| Compound | Symmetry | Theory | Remark | ΔHf [eV/atom] | experiment |
|---|---|---|---|---|---|
| Cd2 Cu1 Ga1 S1 Te3 | Cm, monoclinic | HSE06 hybrid DFT | - | -0.52 | - |
| Ga3Al2N3P2 | R3m | DFT (PBEsol) | - | -0.44 | - |
| Br6 Cu2 Te1 | R3̄, rhombohedral | TM | doubtful: it includes the strain energy of another functional's geometry | -0.42 | - |
| Cd1 Se2 Tl2 | Pbam, orthorhombic | r2SCAN meta-GGA | - | -0.40 | - |
| Ca2 Hf1 O6 Pb1 | P2₁/c, monoclinic | r2SCAN meta-GGA | - | -2.80 | - |
| Ge1 Ni3 | I4/mmm, tetragonal | DFT-LDA | doubtful: it includes the strain energy of another functional's geometry | -0.25 | Ge1 Ni3 (Pm-3m): formation enthalpy = -117 kJ/mol |
| Hf2 Sn3 Ti3 Zr1 | Amm2, orthorhombic | MACE-MPA-0 (machine-learned potential) | - | -0.37 | - |
| NaTl2CrCl6 | P-3m1 | DFT (PBEsol) | - | -1.25 | - |
| Ge7 Ti4 Zn1 | I4̄m2, tetragonal | PET-OMat-S (machine-learned potential) | - | -0.41 | - |
| Fr2WBr6 | Fm-3m | PET-MAD-S 1.6 (machine-learned potential) | - | -1.34 | - |
| Ba1 Ca1 Sn2 Zn2 | Imm2, orthorhombic | PET-OMat-S (machine-learned potential) | - | -0.47 | - |
| Au1 Bi2 F12 | P1̄, triclinic | rVV10 | - | -1.73 | - |
| Cs2 Sb1 | Pnma, orthorhombic | DFT (PBEsol) | - | -0.45 | - |
| As1 Ba1 Sb1 Zn2 | P4/nmm, tetragonal | PET-OMAD-S (machine-learned potential) | - | -0.54 | - |
| BaSn2O3 | Cmcm | r2SCAN meta-GGA | - | -1.99 | - |
| Co3 O12 Te4 Zn1 | P1̄, triclinic | N12 | not the ground state | -0.93 | - |